Simulation summary

r2SCAN predicts that MgGaAlS4 (space group I-4, tetragonal) (remark: signs depend on the cell's orientation) has a Pockels coefficient (r41) of 1.78 pm/V, a Pockels coefficient (r63) of 1.40 pm/V, a Pockels coefficient (r51) of -0.18 pm/V and a Pockels coefficient (r13) of 0.03 pm/V.
r2SCAN gives MAX-phase Ti2GaC (temperature: 300 K) a cubic forces at classical thermal displacements percent of harmonic of 13, a four phonon percent of heat carrying phonons scattering of 7 and a tunnelling percent of conductivity of 0.00.